[rev-vdW-DF2] LiBS2 (P3m1), -1% [0001] uniaxial strain (remark: doubtful: the k-points may have missed a band edge, or a crossing of bands): electron effective mass = 0.42 m_e
[GGA-PBE] Au2NiAg (F-43m): volume = 16.3 Å³/atom
[GGA-PBEsol] Nb2W5 (C2/m), (010) biaxial strain, ε = -1.5%: lattice constant a = 9.403 Å, lattice constant b = 4.564 Å, lattice constant c = 5.201 Å, density = 16.53 g/cm³, mean distance to the nearest neighbour = 2.706 Å, shortest distance from Nb to its first shell of neighbours = 2.716 Å
[RPBE+D3] BaCd2Sb2 (P-3m1) (remark: doubtful): density of states within about 0.2 eV of the Fermi level = 0.036 states/eV per atom
[SevenNet-l3i5 (machine-learned potential)] Cs2AgYCl6 (Fm-3m): volume = 32.0 Å³/atom
[GGA-PBEsol] ordered Ge0.875Si0.125 (Pmm2), (100) biaxial strain, ε = -1.5%: lattice constant a = 4.032 Å, lattice constant b = 7.877 Å, lattice constant c = 5.559 Å, density = 5.046 g/cm³, mean distance to the nearest neighbour = 2.411 Å, shortest distance from Si to its first shell of neighbours = 2.385 Å
[MACE-MPA-0 (machine-learned potential)] YAl3O6 (C2/m), biaxially strained by +1.5% in the (001) plane, cell otherwise fixed: energy relative to the unstrained cell = 6.383 meV/atom, mean in-plane stress, positive in tension = 5.686 GPa
[GGA-PBEsol] Co2Ag (I4/mmm), (001) biaxial strain, ε = -2.4%: strain normal to the (001) plane = 3.341 %